* Ba1 Ca1 Se4 Sr2 (Cmmm, #65): TPSSh calculated VBM–CBM gap 2.7 eV
* Ag2 Mg1 Si1 Te4 (I-42m, #121), (100) biaxial strain, ε = -3%: B1WC calculated VBM–CBM gap 1.4 eV